When Ga7P6Sb in R3m is calculated with vdW-DF-cx (remark: doubtful: it includes the strain energy of another functional's geometry), the formation energy is -0.30 eV/atom.
We ran DFT-PBEsol on Ba2TiPbO6 in P4/mmm and found that its formation energy is -2.46 eV/atom.